Calculated properties

At the PET-MAD-S 1.6 (machine-learned potential) level, orthorhombic LaZnGa (Imm2) shows a formation energy from the elements of -0.64 eV/atom.
According to SevenNet-0 (machine-learned potential), TiNbMoAl (P4mm) has a formation energy from the elements of -0.34 eV/atom.
According to PET-OMat-S (machine-learned potential), Ga5N3P2 (R3m) has a formation energy from the elements of -0.25 eV/atom.
According to HSE, CdHg4S3Te2 (Cm) has a formation energy from the elements of -0.31 eV/atom.
According to HSE06+D3(BJ), monoclinic HSbS$_2$ (C2/m) has a formation energy from the elements of -0.30 eV/atom.
At the HSE level, orthorhombic YRhC$_2$ (Amm2) (remark: doubtful: it includes the strain energy of another functional's geometry) shows a formation energy from the elements of -0.50 eV/atom.
At the r²SCAN level, monoclinic Y$_2$InSc$_3$O$_6$ (C2/m) shows a formation energy from the elements of -2.72 eV/atom.
At the HSE level, TaMoRhPt (Pmmm) (remark: doubtful: it includes the strain energy of another functional's geometry) shows a formation energy from the elements of -0.58 eV/atom.
According to PET-MAD-S 1.6 (machine-learned potential), tetragonal CaCdF$_4$ (P4/mmm) (1 + 1 superlattice) has a formation energy from the elements of -3.39 eV/atom.
At the HSE level, tetragonal KSr$_2$Ca$_3$ (P4/mmm) (remark: doubtful: it includes the strain energy of another functional's geometry) shows a formation energy from the elements of 0.08 eV/atom.
At the r²SCAN level, V4N2AsSb (P-6m2) shows a formation energy from the elements of -0.72 eV/atom.
At the AM05 level, monoclinic TaNbSi$_3$As (Cm) (remark: doubtful: it includes the strain energy of another functional's geometry) shows a formation energy from the elements of -0.22 eV/atom.